{"formula": "silicon-rich amorphous SiN:H containing 13 at.% hydrogen (modeled as Si₅₂N₅₆H₁₆)", "case": "reaction Si-N + H2O → Si-OH + H-N of one molecule with one Si-N bond, bond with the minimum transition-state energy among those sampled", "xc": "rev-vdW-DF2 on r²SCAN+rVV10 geometries", "remark": "barely checked against measurements; the glass is a bond-switching model; probably about 0.2 eV too low, to judge by coupled cluster on molecules", "ΔE‡ relative to the molecule's lowest minimum beside the bond [eV]": 0.43}
{"formula": "Rh2MoO6", "sg": "P42/mnm", "case": "r2SCAN structure", "xc": "r²SCAN", "remark": "it has a gap, or nearly one, in some functional, so may be no metal", "average carrier speed at the Fermi level [×10⁵ m/s]": 1.69}
{"formula": "Ge-Ge bond cleavage in Ge(OH)₃-GeH₃ (a cluster model of germanium) by OH⁻ in aqueous solution", "case": "3 extra explicit H2O, [etchant] = 1 M, associative pathway", "xc": "r²SCAN-D4/SMD//B3LYP-D4", "remark": "this method missed its lab check; ωB97M-V's barriers for Ge and SiGe are far above those from measured etch rates", "maximum Gibbs energy rise from the reactants or any minimum to a later transition state at 25 °C [kJ/mol]": 61.3, "per-bond log10 TST rate (rate in s⁻¹) for 1 M etchant at T = 25 °C": 2.1}
{"formula": "splitting of adsorbed SiIN(CH₃)₂ into adsorbed SiN(CH₃)₂ and one iodine adatom on the silicon-terminated (101̄1) plane of hexagonal MoSi₂", "xc": "harmonic transition-state theory on r²SCAN+rVV10//rev-vdW-DF2", "remark": "the same calculation in rev-vdW-DF2 missed its lab check on barriers; the surface itself rearranges; the saddle has no imaginary mode on a rigid slab", "log10 of the backward rate constant in site⁻¹ s⁻¹ at 300 °C and unit coverages": 2.2}
{"formula": "amorphous InGaZnO4", "case": "O atom (bonded to 1 Ga and 2 Zn; 2.44 Å from the defect) at interstitial H (charge -1; as a hydroxyl; nearest metals Zn at 2.4 Å, Zn at 2.5 Å, Ga at 2.5 Å, Ga at 2.5 Å and In at 2.8 Å)", "xc": "r²SCAN", "remark": "not checked against measurements; a learned potential made the glass; metals trap two of the electrons, and in HSE06 such forms are almost never as stable as charge +1; without the cell's charged background, about 0.2 eV higher per unit of positive charge; with the core hole its sign may differ", "initial-state O 1s core-level binding energy shift relative to the O average in the defect-free film [eV]": -0.81, "defect-induced initial-state shift in the O 1s binding energy of the same atom [eV]": -0.09}
{"formula": "gaseous F3NO", "case": "name: trifluoramine oxide", "xc": "PBE0-D3(BJ)//ωB97X-D3(BJ)", "remark": "not checked against measurements", "first vertical ionization energy [eV]": 14.09, "adiabatic ionization potential (cation consists of loosely bound fragments) [eV]": 12.50, "AEA [eV]": 2.78, "VDE of the anion [eV]": 5.35}
{"formula": "NH₄⁺-assisted cleavage by F⁻ of the Si–O bond in a Si(OSiH₃)₂F-OSiH₃ cluster representing SiO₂ in water", "case": "associative reaction path, 1 M etchant as a preformed complex, 3 added explicit waters", "xc": "PBE0-D3(BJ)/SMD//B3LYP-D4", "remark": "this method missed its lab check", "maximum Gibbs energy rise from the reactants or any minimum to a later transition state at 25 °C [kJ/mol]": 76.0, "common logarithm of the transition-state theory (TST) rate per bond per second with 1 molar pre-associated etchant at 25 °C": -0.5}
{"formula": "the reaction CH3F* → CH3* + F* on Si-terminated PtSi(011) (axes b < a < c)", "xc": "rev-vdW-DF2", "remark": "not checked against measurements", "ΔE of reaction with adsorbates at infinite separation [eV]": -3.27}
{"formula": "non-crystalline In-Zn oxide of metal composition In:Zn = 1:5", "case": "In atom (bonded to 6 O; 3.82 Å from the defect) at an O vacancy (charge 0; the missing O was bonded to 3 In; nearest metals In at 1.8 Å, In at 1.9 Å, In at 2.3 Å, Zn at 3.1 Å and Zn at 3.2 Å)", "xc": "LAK on r²SCAN geometries", "remark": "such values missed their lab check, which had only other elements; a learned potential made the glass", "C_Q (e²qQ/h) of ¹¹⁵In [MHz]": -167}
{"formula": "tetragonal BaTiO3", "sg": "P4mm", "case": "Zr on Ba's site", "xc": "r²SCAN", "remark": "the perfect host is probably unstable at 0 K", "Bader charge of the Zr atom in charge state +2 [e]": 2.61}
{"formula": "the reaction MoH2(Cp)* → MoH(Cp)* + H* on Mo(321)", "xc": "rev-vdW-DF2", "remark": "the barrier may be far too high, as the path may not begin at the reactant's lowest pose", "Mo–H distance in the transition state, breaking bond [Å]": 2.48, "rigid-slab imaginary frequency at the first-order saddle point, given as a positive number [cm^-1]": 371, "total net Bader charge of the adsorbed species in the TS geometry [e]": -0.78, "E_ZPE(TS) − E_ZPE(IS) [eV]": 0.06}
{"formula": "B–O bond scission by H₃PO₄(aq) in the B(OH)₂-OSi(OH)₃ cluster model of borosilicate glass", "case": "2 extra explicit H2O, [etchant] = 1 M, associative pathway", "xc": "r²SCAN-D4/SMD//B3LYP-D4", "remark": "this method missed its lab check", "maximum Gibbs energy rise from the reactants or any minimum to a later transition state at 25 °C [kJ/mol]": 49.2, "per-bond log10 TST rate (rate in s⁻¹) for 1 M etchant at T = 25 °C": 4.2}
{"formula": "non-crystalline Ga-Zn oxide of metal composition Ga:Zn = 1:5", "case": "Zn atom (bonded to 5 O; 3.87 Å from the defect) at interstitial H (charge -1; as a hydroxyl; nearest metals Zn at 2.4 Å, Zn at 2.4 Å, Zn at 2.6 Å, Zn at 2.6 Å and Zn at 3.3 Å)", "xc": "r²SCAN", "remark": "such values missed their lab check; a learned potential made the glass; it may ionize in a larger cell; metals trap two of the electrons, and in HSE06 such forms are almost never as stable as charge +1; includes a lasting rearrangement of the glass", "⁶⁷Zn quadrupole coupling C_Q (eQV_zz/h) [MHz]": 28.3, "EFG asymmetry parameter η": 0.87}
{"formula": "W", "sg": "Im3̄m", "case": "F at a vacancy trap site", "xc": "r²SCAN", "remark": "not checked against measurements", "log10 of the vacancy concentration per host atom required to trap 50% of the F at 100 °C": -58.2, "log10 of the vacancy concentration per host atom required to trap 50% of the F at 400 °C": -32.8, "log10 of the vacancy concentration per host atom required to trap 50% of the F at 800 °C": -21.0}
{"formula": "the reaction C2H5* → CH3* + CH2* on Si-terminated TaSi2(10-12)", "xc": "harmonic transition-state theory on rev-vdW-DF2", "remark": "this method missed its lab check on barriers", "log10 kf(200 °C) in s⁻¹": -5.7, "log10 kf(300 °C) in s⁻¹": -2.4, "log10 kf(400 °C) in s⁻¹": 0.0}
{"formula": "short-circuited Rh(111)/Hf₀.₅Zr₀.₅O₂(111)/Rh(111) capacitor with the film in the ferroelectric Pca2_1 phase", "case": "6 cation planes thick, ordered alloy, fcc Rh strained to fit the film, abrupt single-domain model, polarization counted from cubic fluorite, polarized from bottom to top, with one O vacancy just under cation plane 2 from the bottom (by its place in the cubic fluorite), on a site that is threefold in the bulk, one per 45 Å², neutral cell", "xc": "RPBE on r²SCAN+rVV10 geometries", "remark": "not checked against measurements; the defect is spread over several sites", "uncorrected vacancy formation energy referenced to O₂ at 0 K [eV]": 3.73}
{"formula": "removal of OH from gaseous Zn(OH)₂ to leave Zn(OH)", "xc": "PBE0-D3(BJ)//ωB97X-D3(BJ)", "remark": "not checked against measurements", "bond dissociation energy at 0 K [eV]": 4.05}
{"formula": "bare NiSi(010), in the setting Pnma, whose b is the shortest axis", "case": "Cl atom (in Cl4Mo; bonded to Mo, and to Ni of the surface) of reacted MoCl5 (split into Cl4Mo (on Ni and Si) and Cl (on Si)), coverage 0.89 per nm²", "xc": "r²SCAN ΔSCF on r²SCAN+rVV10 geometries", "remark": "its lab check passed, but had no case like this; the thin slab distorts; the surface is metastable, as it has a lower form; other products may be lower", "Cl 2p3/2 binding energy (referenced to the Fermi level, calibrated to one measured line) [eV]": 198.36}
{"formula": "Si(001)-(2×1) with all other surface sites capped by Cl", "case": "reaction H2Se(g) → SeH* + H* (dissociative adsorption) at the two atoms of one dimer (bare Si and bare Si), A = 2.36 nm² per surface cell", "xc": "r²SCAN+rVV10", "remark": "this method missed its lab check on barriers", "energy barrier measured from the adsorbed state [eV]": 0.15, "transition state energy with respect to the isolated reactants [eV]": -1.05, "Ea,rev [eV]": 1.86}
{"formula": "neutral K atom interacting with a neutral La atom in vacuum", "case": "lowest electronic state found, relative to the separated-atom limit", "xc": "scalar-relativistic LDA", "remark": "not checked against measurements", "pair potential V(r) at r = 0.6 Å [eV]": 1010.2, "pair potential V(r) at r = 0.7 Å [eV]": 603.5, "pair potential V(r) at r = 0.8 Å [eV]": 385.2, "pair potential V(r) at r = 0.9 Å [eV]": 257.7, "pair potential V(r) at r = 1 Å [eV]": 175.7, "pair potential V(r) at r = 1.1 Å [eV]": 118.8}
{"formula": "GeSi₃", "sg": "P4̄m2", "case": "beryllium dopant on a silicon site (BeSi), ordered alloy, host site 2g (neighbors: 2 × Si, 2 × Ge, ⟨d⟩ = 2.38 Å)", "xc": "r²SCAN with HSE06 band edges", "remark": "may be too deep; only probably shallow; this method missed its lab check", "ε(0/−) − Ev [eV]": 0.05, "Ec − ε(0/−) [eV]": 0.88}
{"formula": "InP(100)-(2×2), ending in P dimers with one H each", "xc": "PBEsol ΔSCF on r²SCAN+rVV10 geometries", "remark": "its lab check passed, but had no case like this; its calibration, in a metal, may not carry over", "interior In 3d5/2 BE (depth ≈ 6 Å, vs. E_vac, one-point calibration to experiment) [eV]": 448.87}
{"formula": "alpha-MoTe₂", "case": "zirconium dopant on a molybdenum site (ZrMo)", "xc": "HSE", "remark": "less sure for a partly filled d or f shell", "ε(0/−) − Ev [eV]": 0.30, "Ec − ε(0/−) [eV]": 0.91, "ε(−/2−) − Ev [eV]": 0.65, "Ec − ε(−/2−) [eV]": 0.55}
{"formula": "gas-phase dissociative electron attachment e⁻ + TiCl(OMe)3 → Ti(OMe)3 + Cl⁻", "xc": "r²SCAN-D4//ωB97X-D3(BJ)", "remark": "not checked against measurements", "thermochemical threshold at 0 K [eV]": 0.99}